orthorhombic AuCuCs2O2 (Fmmm, No. 69) was studied in HSE06 under pressure (with r2SCAN's cells and pressures), where its HSE06 band gap volume deformation potential equals 1.08 eV and its change in the lowest direct HSE06 energy gap per unit volumetric strain equals 1.08 eV.
orthorhombic NaK5O2Br2 (Amm2, No. 38) was studied in HSE06 under pressure (with r2SCAN+rVV10's cells and pressures), where its HSE06 band gap volume deformation potential equals -2.12 eV and its change in the lowest direct HSE06 energy gap per unit volumetric strain equals -2.12 eV.